Computed values

ScCo2AlGa (space group Cmmm, orthorhombic), 1/1 superlattice by DFT-r2SCAN → mean interatomic distance between aluminum and its 5 nearest neighbouring atoms 2.333 Å